Compound  Symmetry  System  Functional  Remark  Result
Mo4C3Si  Pmm2  neutral Si-on-C antisite (site 3 of 3), 32-atom cell  HSE06  -  density of states N(E) averaged over approximately EF ± 0.4 eV 0.288 states/eV per atom
Ag4Cu  Cmcm, no. 63  (001) face, 6.0 Å film  r2SCAN  -  mean nearest-neighbor separation 2.727 Å; separation of the film's two opposite outermost atomic planes 4.090 Å; min. internuclear distance 2.547 Å
Ba2GaSn6  Fm-3m, no. 225  (110) face, 7.2 Å film  PBEsol  -  γ_surf 0.45 J m⁻²
SiO2 (silica)  I-42d, no. 122  Si-site Fe (FeSi), 25% Fe  optPBE-vdW  doubtful: the cells may differ in a second way, such as a distortion that only some of them made, so their differences needn't come from the stated change  maximum spin magnetic moment on a single atom 3.169 μB
MgFe4Sn6  I-42m, no. 121  (100) face, 9.8 Å film  r2SCAN+rVV10  doubtful  degree of spin polarisation around EF -20.53 %
Cd2ZnTe3  C2, no. 5  (100) face, 20.2 Å film  r2SCAN+D4  -  EA 3.84 eV
Sc2SbTe  P4/mmm, no. 123  (110) face, 8.7 Å film  PBEsol  -  work function Φ 3.59 eV
H2Al2TeSeO10  C2, no. 5  -  HSE06  doubtful: the cell and its end members may not have kept one structure  enthalpy of mixing ΔH_mix from the C2/c end members HAlTeO5 and HAlSeO5 6.271 meV atom⁻¹
Y3AlC3  Pmma  B substituting for C (next to 1 Al), 1 in 12  r2SCAN  -  substitutional energy 1.14 eV
MgTi5  P-6m2, no. 187  (11-20) face, 8.8 Å film  HSE06  -  density of states N(E) averaged over approximately EF ± 0.2 eV 0.549 states/eV per atom
MgTiF6 (magnesium hexafluorotitanate)  Fm-3m, no. 225  Mg-site Cu (CuMg), 1 in 8  r2SCAN+D3(BJ)-ATM  -  net spin magnetic moment per cell 1 μB; maximum spin magnetic moment on a single atom 0.833 μB
LiTa3O8  P21/c, no. 14  -  r2SCAN+rVV10  doubtful  hole eff. mass (directional harmonic avg.) 2.146 m_e
Cd7ZnS7Te  R3m, no. 160  Cd-site Ga (GaCd) (site 4 of 7), 1 in 21  HSE06  -  computed widest band gap in the vicinity of the Fermi level 0.462 eV; computed E_gap (HOMO-LUMO) 0.000 eV
Fe7Al2  P-3m1  neutral Fe vacancy (next to 8 Fe), 36-atom cell  r2SCAN  -  density of states N(E) averaged over approximately EF ± 0.4 eV 0.526 states/eV per atom; degree of spin polarisation around EF -34.22 %; net spin magnetic moment per cell 64.93 μB; maximum spin magnetic moment on a single atom 2.626 μB
BaNiGa2  R-3m  (10-10) surface, 6.0 Å film  r2SCAN  doubtful  density of states N(E) averaged over approximately EF ± 0.2 eV 0.708 states/eV per atom
ScCoNiGe2  I-4m2, no. 119  neutral Sc on the Ge site (ScGe), 25-atom cell  HSE06  -  density of states N(E) averaged over approximately EF ± 0.4 eV 0.334 states/eV per atom; degree of spin polarisation around EF 5.54 %; net spin magnetic moment per cell 7.504 μB; maximum spin magnetic moment on a single atom 1.661 μB
MgLaPd2Ge2  P-3m1, no. 164  (10-10) face, 11.2 Å film  r2SCAN  -  density of states N(E) averaged over approximately EF ± 0.2 eV 0.582 states/eV per atom
Co4Pt5Zn  P4/mmm, no. 123  Pt-site Fe (FePt) (site 1 of 3), 20% Fe  PBEsol  -  density of states N(E) averaged over approximately EF ± 0.4 eV 0.944 states/eV per atom; degree of spin polarisation around EF -51.48 %; net spin magnetic moment per cell 11.14 μB; maximum spin magnetic moment on a single atom 2.701 μB
NbCoNiAl  F-43m, no. 216  -  TM  -  density of states N(E) averaged over approximately EF ± 0.2 eV 0.802 states/eV per atom; mean carrier speed at the Fermi energy 2.534 10⁵ m/s; degree of spin polarisation around EF -55.01 %; maximum spin magnetic moment on a single atom 1.038 μB
Pd3ZnIn2  P4/mmm, no. 123  -  PET-MAD-S 1.6 (machine-learned potential)  -  formation energy -0.56 eV per atom
Hf2ZrS2Se4  C2/m  sheet, 1 layer  vdW-DF3-opt2  doubtful: it includes the strain energy of another functional's geometry  formation energy -1.43 eV per atom
Mo3ReS5Se3  Cm, no. 8  neutral vacant S site (VS) (site 1 of 5), 24-atom cell, from the pure elements  r2SCAN  doubtful: it includes the strain energy of another functional's geometry  formation energy E_f 3.14 eV
RbNaHg2Br6  R-3, no. 148  (11-20) face, 3.6 Å film  vdW-DF2  doubtful: the cells may differ in a second way, such as a distortion that only some of them made, so their differences needn't come from the stated change  ionization energy 6.67 eV
RbK3Na2As2  P3m1  -  HISS  -  computed energy gap 0.94 eV